| formula | space group | case | functional | conduction band minimum below the vacuum level [eV] |
|---|---|---|---|---|
| SrCaZn2Si2 | P-3m1 | (11-20) surface, 4.2 Å film | GGA-PBEsol | 2.42 |